First-principles data

DFT (PBE) gives a neutral missing aluminum atom (v_Al) in In₂GaAlN₄ [P3m1] (32 atoms per supercell, pure elements as reference) a ΔEf of 7.91 eV. vdW-DF-cx gives a neutral tin-on-germanium antisite defect (Sn_Ge) in SnGeSi₆ [P4̄2m] (32 atoms per supercell, pure elements as reference) (remark: doubtful: it includes the strain energy of another functional's geometry) a ΔEf of 0.46 eV.